Simulation summary

When a nitrogen-on-silicon antisite defect (N<sub>Si</sub>) in beta-Si<sub>3</sub>N<sub>4</sub> in #176 (q = 0, S = 1/2, approximately C1 symmetry) is calculated with PBEsol on HSE06 geometries, the net spin on all the N atoms is 0.90 electrons and the net spin on all the Si atoms is 0.10 electrons. We ran DD-PBE0 on HSE06 geometries on Zn on Si's site in Si2N2O in Cmc21 (charge +1, spin 3/2, about C1 symmetry) (remark: not fully relaxed) and found that its net spin on all the N atoms is 2.76 electrons, its net spin on all the O atoms is 0.19 electrons, its net spin on all the Si atoms is 0.01 electrons and its net spin on all the Zn atoms is 0.04 electrons.